{"compound": "a single Pb adatom on Ru(0001)", "method": "r2SCAN+rVV10", "remark": "the program warned about an electronic state", "distance to the nearest Ru atom (at the easiest hop's saddle) [Å]": 2.74, "height above the clean surface's outermost atom (at the easiest hop's saddle) [Å]": 2.36, "Bader charge (at the easiest hop's saddle) [e]": 0.39, "magnitude of its Hirshfeld spin moment (at the easiest hop's saddle) [μB]": 0.00}